DFT results

Compound & Symmetry & System & Method & Remark & Result \\
\hline
hydroxylated wz-ZnO(0001) (5.6 μ-OH nm⁻²) & - & surface Zn atom (bonded to 4 O; 1.3 Å below the adsorbate-free surface's top heavy atom; one of 2 alike) beside the adsorbed product of the step O-H* + AlCl3 → O-AlCl2* + HCl, areal coverage of 0.92 per square nanometer & r²SCAN ΔSCF on r²SCAN+rVV10 geometries & its lab check passed, but had no case like this; the slab has an unscreened polarization field; the slab's own field lowers the top's lines by roughly 0.2 eV against the substrate's; its calibration, in a metal, may not carry over; the product may have lower forms & core-level Zn 2p3/2 binding energy (from the vacuum level of the adsorbate-free surface, calibrated to one measured line) 1024.50 eV \\
added Na atom in a-MgAl$_{2}$O$_{4}$ & - & charge state +1, averaged over cells & DFT-r2SCAN & a learned potential made the glass & Bader charge of Na (at the start of migration) 0.88 e; net spin moment (at the start of migration) 0 μB; distance from Na to its nearest atom (at the start of migration) 2.25 Å; strain energy of the glass (at the start of migration) 0.64 eV \\
Σ5 (310)[001] symmetric tilt GB in CsCl-type RuAl with W on Al sites & - & solute concentration per unit boundary area: 3.55 nm⁻² & r²SCAN + Landauer transport & this method missed its lab check on pure metals' clean boundaries; the solute hardly binds there; the solute's site lies off the boundary plane; may not be converged & specific resistance added to the clean boundary's 0.18 fΩ m²; specific resistance 2.57 fΩ m²; mean electron reflection probability 77.0 %; Landauer conductance per area 0.2996 ×10¹⁵ S/m² \\
RhSn$_{4}$ & I4$_{1}$/acd, #142 & after r2SCAN structural relaxation & r²SCAN + SOC + Boltzmann transport with a constant mean free path & not checked against measurements & transverse orbital magnetoresistance Δρ/ρ (averaged over three axes, with field times mean free path at 100 T nm) 5.7 %; transverse orbital magnetoresistance Δρ/ρ (averaged over three axes, with field times mean free path at 1000 T nm) 96 %; longitudinal orbital magnetoresistance Δρ/ρ (averaged over three axes, with field times mean free path at 100 T nm) 2.2 %; longitudinal orbital magnetoresistance Δρ/ρ (averaged over three axes, with field times mean free path at 1000 T nm) 29 % \\
β-Ga$_{2}$O$_{3}$ & C2/m, #12 & Tc substitutional on Ga, ground-state configuration in each charge state & DFT-HSE06 & the supercell may bias an open shell's anisotropy; not checked against measurements & lowest principal value of the elastic dipole (positive if it expands the crystal) (charge 0) 3.6 eV; middle principal value of the elastic dipole (positive if it expands the crystal) (charge 0) 4.9 eV; highest principal value of the elastic dipole (positive if it expands the crystal) (charge 0) 7.5 eV \\
gaseous FeCp(NH2)⁺ & - & quartet, cation of: amido(cyclopentadienyl)iron & r²SCAN-D4//ωB97X-D3(BJ) & a structure keeps a stray imaginary mode & electronic energy of the doublet relative to the quartet 0.23 eV; electronic energy of the sextet relative to the quartet 0.35 eV \\
Ag3Sb & Pmmn & r2SCAN structure, axes a < c < b & LAK & - & mean Fermi velocity 6.20 ×10⁵ m/s \\
gaseous HfCl3(OCH2CF3)⁻ & - & doublet, anion of: trichloro(2,2,2-trifluoroethoxo)hafnium & ωB97X-D3(BJ) & - & Hirshfeld spin population on the 2,2,2-trifluoroethoxo ligand 0.03 \\
the gas-phase reaction Ba(acnac)2 → Ba(acnac) + acnac & - & acnac: 4-methylamino-3-penten-2-onato & r²SCAN-D4//PBE0-D3(BJ) & not checked against measurements & bond dissociation enthalpy at 298 K 406.7 kJ/mol \\
gaseous AcOnBu & - & name: butyl acetate & ωB97M-V//ωB97X-D3(BJ) & - & O 2p share of the orbital emptied by vertical ionization 85 %; C 2p share of the orbital emptied by vertical ionization 10 %; root-mean-square radius of the orbital emptied by vertical ionization 1.4 Å \\
TaB & Cmcm & (011) top surface, current in that plane and perpendicular to [100], single crystal with fully diffuse surfaces & r²SCAN + a Boltzmann size-effect model & not checked against measurements; its bulk resistivity comes from a calculation that missed its lab check & thin-film resistivity at 295 K (5 nm thick) 20.5 μΩ cm; thin-film resistivity at 295 K (10 nm thick) 14.6 μΩ cm; thin-film resistivity at 295 K (20 nm thick) 11.3 μΩ cm \\
diamond cubic Si & Fd-3m & N on Si's site, charge 0, spin 1/2, about C3v symmetry, nucleus: Si with 3 Si at 2.32 Å, with the most spin & DD-PBE0 on HSE06 geometries & - & net spin on the atom (in its Voronoi cell) 0.501 electrons \\
amorphous In-Zn oxide (In:Zn = 2:1) & - & Zn atom (neighbours O at 1.91, 1.91 and 1.93 Å; H at 1.66 Å; nearest metal In at 2.87 Å; 1.66 Å from the defect) at interstitial H (charge -1; as H on metal; nearest metals Zn at 1.7 Å, In at 2.0 Å, Zn at 2.7 Å, In at 2.8 Å and In at 3.2 Å) & r²SCAN ΔSCF & not checked against measurements; a learned potential made the glass; usually not the lowest form at this charge; without the cell's charged background, about 0.2 eV higher per unit of positive charge & core-level Zn 2p binding-energy shift (relative to its element's mean in the defect-free film) -0.29 eV \\
rock-salt AlN doped with 16.7 at.% Gd (cation basis) & - & 0 GPa, Al$_{40}$Gd$_{8}$N$_{48}$ quasirandom supercell, single configuration & DFT-r2SCAN & the same calculation in r2SCAN+rVV10 missed its lab check & energy relative to the wurtzite phase 452.5 meV per formula unit \\
amorphous In$_{2}$O$_{3}$ containing an O_i defect & - & - & DFT-HSE06 & a learned potential made the glass; not checked against measurements, and a related check on crystals missed & standard deviation over sites of the transition level (0/-2) 0.29 eV; standard deviation over sites of the transition level above valence band (0/-2) 0.33 eV \\
Si–N bond cleavage in Si(NH$_{2}$)$_{2}$F-NHSiH$_{3}$ (silicon nitride cluster model) via acid hydrolysis with aqueous H$_{3}$O⁺ & - & associative alternative to the lowest reaction path identified, at 1 M etchant with 2 more explicit waters & DLPNO-CCSD(T)/CBS//B3LYP-D4 plus ωB97M-V/SMD solvation & this method missed its lab check; rough, as a constrained structure stands in for a saddle; ωB97M-V's Si-N barriers are far below those from measured etch rates & Gibbs energy barrier at 25 °C (largest rise from the reactants or any minimum reached first) 72.8 kJ/mol \\
Pca21-phase Hf$_{0.5}$Zr$_{0.5}$O$_{2}$ doped with 12.5% Gd and 6.25% Ce (cation-site basis) and containing 3.12% compensating O vacancies (O-site basis) & - & fully relaxed, one Hf$_{13}$Zr$_{13}$Gd$_{4}$Ce$_{2}$O$_{62}$ special quasirandom structure (SQS), single-domain, x_1 along the long axis and x_3 along P, with P referenced to fluorite & DFT-HSE06 & not checked against measurements; the polar phase is strongly distorted; a more distorted form of the stress-free polar phase is lower; functionals disagree widely & piezoelectric constant e33 -0.41 C/m² \\
an isolated pair of neutral P and Ru atoms & - & lowest electronic state found, relative to the separate atoms & scalar-relativistic ωB97M-V & not checked against measurements & interaction energy (1.8 Å apart) -2.305 eV; interaction energy (2 Å apart) -2.981 eV \\
lone gallium (Ga) atom on free-standing monolayer h-BN with a six-atom vacancy (one ring) singly H-terminated at each of 6 rim atoms & - & at the first-order saddle point of the penetration path & r²SCAN+rVV10 & - & deformation energy of the sheet 1.07 eV \\
the gas-phase dissociation GeMe(NMe2)⁻ → GeMe + NMe2⁻ & - & - & ωB97M-V//ωB97X-D3(BJ) & not checked against measurements & dissociation energy at 0 K 2.81 eV \\
amorphous InGaZnO$_{4}$ cooled from the melt at 3 K/ps & - & O atom (bonded to 1 In, 2 Ga and 1 Zn; 3.26 Å from the defect) at an O vacancy (charge 0; the missing O was bonded to 3 In; nearest metals In at 1.9 Å, In at 2.0 Å, In at 2.1 Å, Zn at 2.9 Å and Ga at 3.4 Å) & HSE06 on r²SCAN geometries & such values missed their lab check; a learned potential made the glass & quadrupole coupling C_Q of ¹⁷O 1.72 MHz \\
single adatom of Ru on Cu(100) with one quarter of its top-layer sites taken by Mg & - & - & DFT-PBEsol & not checked against measurements; the adatom is metastable, as it's lower once it enters or rearranges the surface; the added element's arrangement is assumed & hopping diffusion barrier in the easiest direction 0.931 eV; barrier for exchange with a surface atom 0.111 eV \\
Si(001)-(2×1) with spectator H adatoms and a single As atom buried directly below the reaction site & - & reaction SiHCl3(g) → SiHCl2* + Cl* (dissociative adsorption) at the two atoms of one dimer (bare Si and bare Si), lateral cell area of 2.36 nm² & transition-state theory on RPBE//r²SCAN+rVV10 & r2SCAN+rVV10 missed its lab check on barriers & log10 of the rate of crossing the barrier in s⁻¹ (from the gas at 1 Torr, per free site, 400 °C) -5.7; log10 of the rate of crossing the barrier in s⁻¹ (from the gas at 1 Torr, per free site, 600 °C) -4.2; log10 of the rate of crossing the barrier in s⁻¹ (from the gas at 1 Torr, per free site, 800 °C) -3.2; log10 of the rate of crossing the barrier in s⁻¹ (from the gas at 1 Torr, per free site, 1000 °C) -2.5 \\
the transition state of the gas-phase reaction HfCpCl3 + SiH3OH → Hf(OSiH3)Cl3 + CpH & - & singlet path; second reactant: a molecular model of a lone silanol, in its smallest model; surface modeled: silica & ωB97X-D3(BJ) & - & H-C distance (forming bond) 1.35 Å; H-C Mayer bond order (forming bond) 0.52 \\
silanol-terminated SiO$_{2}$ (α-cristobalite, (101) face) with 4.9 single ≡Si–OH sites per nm² & - & C atom (in C5H13O2Si; bonded to 3 H and O; one of 2 alike) of the adsorbed product of the step O-H* + Si(nPr)(OMe)3 → O-Si(nPr)(OMe)2* + MeOH, areal coverage of 0.61 per square nanometer & r²SCAN ΔSCF on r²SCAN+rVV10 geometries & its lab check passed, but had no case like this; the product may have lower forms & core-level C 1s binding energy (from the vacuum level of the adsorbate-free surface, calibrated to one measured line) 292.29 eV \\
isolated neutral H–V atom pair & - & lowest electronic state found, unrestricted calculation & scalar-relativistic r²SCAN & - & net number of unpaired spins (0.05 Å apart) 6; net number of unpaired spins (0.07 Å apart) 6; net number of unpaired spins (0.1 Å apart) 6; net number of unpaired spins (0.125 Å apart) 6; net number of unpaired spins (0.15 Å apart) 6; net number of unpaired spins (0.2 Å apart) 4 \\
an SnS-type monolayer of SnSe & - & at +2% strain along the armchair axis with the other axis held, in a form with no polar shift, on the polar form's lattice & DFT-PBEsol & not checked against measurements & energy relative to the polar form 3.60 meV per 4-atom cell \\
GaN & - & Ni substitutional on Ga, charge -1, spin 1, about C1 symmetry, nucleus: Ga with 4 N at 1.90 to 1.96 Å, 3.17 Å from the atom with the most spin & DD-PBE0 on HSE06 geometries & the isotropic part lacks core polarization & isotropic ⁶⁹Ga hyperfine coupling a 12.6 MHz; axial ⁶⁹Ga hyperfine coupling b (A∥ = a + 2b) 1.02 MHz \\
the reaction N2* → 2 N* on Ru(10-11) & - & - & r²SCAN+rVV10//rev-vdW-DF2 & not checked against measurements & reaction energy (each species adsorbed separately) -1.56 eV \\
superlattice of alternating rutile TiO$_{2}$ and SnO$_{2}$ layers in the (001) orientation & - & alternating layers 2 and 2 cation planes thick, mechanically free & HSE06 on r²SCAN+rVV10 geometries & not checked against measurements & energy relative to 0.5 rutile TiO2 + 0.5 rutile SnO2 109.9 meV per formula unit \\
extra molybdenum atom in phosphosilicate glass with a 1:8 P-to-Si ratio & - & q = +2, midgap Fermi level, mean over the most stable site in each supercell & r²SCAN+rVV10 on r²SCAN geometries & not checked against measurements; the glass is a bond-switching model & solution energy (against bulk Mo) 4.14 eV; solution energy (against a free Mo atom) -1.85 eV \\
vacancy of Li at the 180° domain wall on (11-20) in R3c LiTaO3 & - & Y-type wall, q = -1, defect at (0.25, 0.25, 0.25) in the rhombohedral cell of the paraelectric parent, 81 Å² of wall per defect & LDA on r²SCAN+rVV10 geometries & not checked against measurements; uncorrected for its images' field, which can attract the wall & barrier for the wall to step through the defect (easier direction) 0.081 eV; barrier for the wall to step through the defect (harder direction) 0.108 eV; highest overall climb for the wall to pass the defect (easier direction) 0.181 eV; highest overall climb for the wall to pass the defect (harder direction) 0.181 eV \\